First-principles data

Task: estimate the HSE06 on r2SCAN geometries result for a Ga atom (bonded to 4 O; 3.31 Å from the defect) at an O vacancy holding one H (charge -1; as H on metal; the missing O was bonded to 3 Ga; nearest metals Ga at 1.5 Å, Ga at 1.7 Å, Ga at 1.9 Å, Ga at 3.3 Å and Ga at 3.5 Å) in amorphous gallium-zinc oxide (5:1 Ga:Zn) (remark: such values missed their lab check; a learned potential made the glass; metals trap two of the electrons, and in HSE06 such forms are almost never as stable as charge +1).
Answer: nuclear quadrupole coupling constant C_Q of ⁷¹Ga 24.2 MHz

Task: estimate the HSE06 result for P_Al in corundum (Al2O3) (charge -1, spin 1/2, about C3 symmetry, nucleus: O with 3 Al at 1.78 to 1.88 Å, 2.62 Å from the atom with the most spin, mean of 3 alike).
Answer: site-projected net spin of p character (PAW sphere) 0.019 electrons

Q: What does HSE06 ΔSCF on r2SCAN geometries give for an O atom (neighbours Ga at 1.91 Å (which has 5 O), Ga at 2.13 Å (5 O), Ga at 2.23 Å (5 O), In at 2.25 Å (5 O)) in amorphous In-Ga-Zn oxide (In:Ga:Zn = 4:2:3) (defect-free, quenched sample 6) (remark: not checked against measurements; a learned potential made the glass)?
A: The XPS chemical shift ΔEb of the O 1s level relative to its mean in the defect-free film is 0.24 eV.

Task: estimate the ωB97M-V/C-PCM//B3LYP-D4 result for Zr–N bond cleavage in Zr(OH)3-NHZr(OH)3 (a cluster model of the oxidized zirconium nitride surface) by F⁻ in aqueous solution (explicit solvation by 3 further H2O, 1 mol dm⁻³ etchant, mechanism in which the metal first coordinates the new ligand) (remark: this method missed its lab check; includes the metal's uptake of water; the metal may hold too few waters; forms with a further bridge, which can be much lower, were left out).
Answer: G(reactant complex) − G(separated reactants) at 25 °C -176.5 kJ/mol, ΔG‡(TS1) vs. separated reactants (Zr–F formation, 25 °C) -175.3 kJ/mol, Gibbs energy with respect to the infinitely separated reactants of the intermediate with the bond intact and a new group other than water coordinated to the metal at 25 °C -245.4 kJ/mol, G(TS2) − G(separated reactants) for the Zr–N bond-breaking step at 25 °C -178.6 kJ/mol and Gibbs free energy of the product complex relative to the separated reactants at 25 °C -266.9 kJ/mol

Q: What does rev-vdW-DF2 give for monoclinic Mo8O23 [P2/c, #13] (remark: not checked against measurements; its phonons are doubtful)?
A: The ΔfH at T = 298 K, harmonic, referenced to Mo(s) + O2(g) at p(O2) = 1 bar is -2.050 eV/atom.

Task: estimate the r2SCAN+rVV10 result for a free-standing (-111) slab of monoclinic (P21/c) ZrO2 with 5 cation layers (oxygen replaced with nitrogen on both faces, 1 × (3 out, 2 in) per face per 44 Å² cell) (remark: not checked against measurements).
Answer: average cation Bader charge in cation layer 1 from the surface (averaged over both surfaces) 2.53 e, average cation Bader charge in cation layer 2 from the surface (averaged over both surfaces) 2.66 e and average cation Bader charge in cation layer 3 from the surface (averaged over both surfaces) 2.67 e

Task: estimate the HSE06 on r2SCAN geometries result for heavily molybdenum-doped In2O3 (Ia-3) with 6.25% indium-site substitution (1.9×10²¹ cm⁻³) (periodic neutral impurity centers of point group -3, first coordination shell of 6 O, pristine r2SCAN lattice vectors, non-SOC calculation) (remark: not checked against measurements; another form is close in energy, and other methods may prefer it).
Answer: calculated eigenvalue gap between occupied and empty bands of the doped system on the k-mesh used 0.320 eV

Q: What does HSE06 ΔSCF on r2SCAN+rVV10 geometries give for a surface Zn atom (bonded to 3 O, and to N of the adsorbate; 1.2 Å below the adsorbate-free surface's top heavy atom) beside the adsorbed product of the step O-H* + Sn(NMe2)4 → O-Sn(NMe2)3* + HNMe2 on hydroxylated (0001) surface of wurtzite ZnO with 5.6 bridging OH groups per nm² (coverage = 0.92/nm2) (remark: its lab check passed, but had no case like this; the slab has an unscreened polarization field; the slab's own field lowers the top's lines by roughly 0.2 eV against the substrate's; its calibration, in a metal, may not carry over; the product may have lower forms)?
A: The Zn 2p3/2 core-electron binding energy (CEBE) from the adsorbate-free substrate's vacuum level on a scale anchored to one measured line is 1024.29 eV.

Q: What does B3LYP-D4/C-PCM with 12 explicit outer waters give for aqueous-phase [Cr(NH3)4(OH)(H2O)]2+ (quartet state, octahedral geometry)?
A: The mean coordination bond length ⟨Cr–NH3⟩ is 2.087 Å, the mean chromium–oxygen distance for coordinated OH⁻ is 1.948 Å, the d_avg(Cr–OH₂) is 2.058 Å, the number of hydrogen bonds accepted from the solute by outer-shell water molecules is 10 and the number of solute–outer water hydrogen bonds with the solute as acceptor is 2.

Q: What does ωB97M-V//PBE0-D3(BJ) give for the gas-phase reaction AsF → As + F?
A: The bond-breaking enthalpy at 298 K is 411.3 kJ/mol, the G(products) − G(reactants) at 298 K and 1 bar is 383 kJ/mol, the G(products) − G(reactants) at 500 K and 1 bar is 363 kJ/mol and the G(products) − G(reactants) at 700 K and 1 bar is 342 kJ/mol.

Task: estimate the rev-vdW-DF2 result for inward diffusion of H at the Si-terminated MnP-type RhSi(011) surface (axes b < a < c, 1.3 H atoms/nm², from its most stable site on the surface to that up to 2.15 Å deep) (remark: not checked against measurements).
Answer: overall activation energy (no ZPE) 1.11 eV, zero-point energy correction to the barrier -0.02 eV and prefactor of the rate constant at 300 °C 9.3e+12 s⁻¹

Q: What does detailed balance with unit sticking on r2SCAN+rVV10//rev-vdW-DF2 give for TaI3 adsorbed on Al-terminated Al3Ta(110) (remark: the same calculation in rev-vdW-DF2 missed its lab check on binding energies)?
A: The desorption rate constant at 200 °C, log10(k/s⁻¹) is -28.4, the desorption rate constant at 300 °C, log10(k/s⁻¹) is -20.3 and the desorption rate constant at 400 °C, log10(k/s⁻¹) is -14.6.

Task: estimate the scalar-relativistic LDA result for a neutral Rh atom interacting with a second neutral Rh atom in vacuum (energies in the center-of-mass system, collision at zero impact parameter, lowest state found) (remark: not checked against measurements).
Answer: distance of closest approach at 1000 eV 0.691 Å and distance of closest approach at 3000 eV 0.4936 Å

Task: estimate the HSE06 result for interstitial carbon near the 4H-SiC(1-100)/SiO2 interface (0.2 Å into the 4H-SiC from interface 1, bonded to 1 C + 1 O at charge +2, bonded to 1 C + 1 O + 1 Si at charge -4) (remark: one site in one model; its depth differs with its charge; this method missed its lab check).
Answer: isotropic C-13 HFC of the atom with the most spin, q = -3 347.4 MHz

Q: What does r2SCAN with semicore states give for an O atom (bonded to 4 In at 2.12 to 2.20 Å) in amorphous In-Ga-Zn oxide (In:Ga:Zn = 4:1:1) (defect-free, quenched sample 1) (remark: such values missed their lab check; a learned potential made the glass)?
A: The ¹⁷O C_Q is -1.37 MHz.

Q: What does r2SCAN+rVV10//rev-vdW-DF2 give for the elementary step C2H6* → 2CH3* on the Ru(10-11) surface (remark: not checked against measurements)?
A: The reaction energy with each species adsorbed separately is -0.94 eV.

Q: What does transition-state theory on rev-vdW-DF2//r2SCAN+rVV10 give for the reaction Hf(NMe2)4 → C8H23HfN4* + H* (by C-H scission; Hf(NMe2)4 = tetrakis(dimethylamido)hafnium) at a full inhibitor layer of trimethoxy(propyl)silane (bound by Si(nPr)(OMe)3 → SiC5H13O2* + CH2O* + ½ H2; 2.0 per nm²) on clean Mo(110) surface (1.54 nm² slab cell, gas phase at 10 Pa) (remark: not checked against measurements; assumes that the H is carried off; the inhibitors move aside, over an unknown barrier; with estimated vibrations)?
A: The base-10 logarithm of the per-site net rate in s⁻¹ at 150 °C, assuming no competing reactions is -10.9, the base-10 logarithm of the per-site net rate in s⁻¹ at 250 °C, assuming no competing reactions is -10.0 and the base-10 logarithm of the per-site net rate in s⁻¹ at 350 °C, assuming no competing reactions is -9.3.

Q: What does harmonic transition-state theory on r2SCAN+rVV10//rev-vdW-DF2 give for the RuH(PF3)4* → Ru(PF3)4* + H* step on ruthenium/silicon-terminated CsCl-type RuSi(110) (remark: the same calculation in rev-vdW-DF2 missed its lab check on barriers; only an estimate, as no saddle converged)?
A: The log10 k_fwd (s⁻¹) at 200 °C is 8.8, the log10 k_fwd (s⁻¹) at 300 °C is 9.5, the log10 k_fwd (s⁻¹) at 400 °C is 10.1 and the log10 of the backward rate constant in site⁻¹ s⁻¹ at 300 °C and unit coverages is 3.3.

Task: estimate the ωB97M-V//ωB97X-D3(BJ) result for gaseous SiClBrI (name: bromochloroiodosilyl radical).
Answer: cation relaxation energy (E_relaxed − E_neutral geometry) -1.08 eV and anion relaxation energy (E_relaxed − E_neutral geometry) -0.97 eV

Task: estimate the r2SCAN+rVV10 result for t-KNbO3(001) (space group P4mm) between Ir-terminated IrAl(001) electrodes in short circuit (tFE = 17 cation layers, NbO2-terminated, IrAl (CsCl type) strained to the FE lattice, sharp interfaces, single domain, layer index starting at the interface at the tail of P) (remark: not checked against measurements; the electrode is strained by up to 6.1%).
Answer: electronic density of states D(EF) in cation layer 13 0.27 per eV per cation, electronic density of states D(EF) in cation layer 14 0.0044 per eV per cation, electronic density of states D(EF) in cation layer 15 0.33 per eV per cation, electronic density of states D(EF) in cation layer 16 0.0057 per eV per cation and electronic density of states D(EF) in cation layer 17 0.33 per eV per cation

Task: estimate the r2SCAN with HSE06 band edges + a polaron self-interaction correction result for Ca_Al in AlN (remark: this method missed its lab check on levels).
Answer: ZPL of the conduction-band-to-defect transition (initial charge state 0) 4.17 eV, lattice relaxation energy for electron capture by the 0 charge state 0.74 eV, avg. phonon energy (e⁻ capture at q = 0) 76 meV, Huang–Rhys factor (lower bound) for electron capture in the 0 charge state 9.7, classical NMP barrier (e⁻ capture, initial charge state 0) 3.98 eV and PL band width W(300 K) for electron capture by the 0 state 0.59 eV

Q: What does B2GP-PLYP-D3(BJ)//ωB97X-D3(BJ) give for the gas-phase dissociative ionization e⁻ + SiH2Me → SiH2⁺ + CH3 + 2 e⁻ (remark: not checked against measurements)?
A: The thermodynamic threshold energy at 0 K is 11.68 eV.

Task: estimate the rev-vdW-DF2//r2SCAN+rVV10 result for the reaction N-H* + CoCp2 → N-Co(C5H5)* + CpH (CoCp2 = bis(cyclopentadienyl)cobalt) on NH2/NH-terminated amorphous Si3N4 (4.3 NH2/nm², 4.3 NH/nm²) (slab cell with a surface area of 1.16 nm²) (remark: r2SCAN+rVV10 missed its lab check on barriers; a lower path may exist; a spin crossing wasn't calculated; its edge-sharing tetrahedra may be unusually reactive; one patch of a glass that a learned potential made; the slab has a lower form).
Answer: activation energy Ea referenced to the adsorbed state 1.43 eV and ΔETS (vs. separated reactants) 0.80 eV

Q: What does r2SCAN+rVV10 give for 1-hexyne adsorbed on methylated amorphous SiO2 as a model for SiOCH, with 2.8 Si–CH3 nm⁻² and 1.4 OH nm⁻² (slab cell with a surface area of 1.45 nm²) (remark: one patch of a glass that a learned potential made; the slab may have a lower form)?
A: The dipole moment change per cell upon adsorption (positive end outward = positive) is 0.00 e Å, the zero-point energy correction to the adsorption energy is 0.03 eV and the harmonic adsorption entropy at 250 °C and 1 bar is -172 J/(mol K).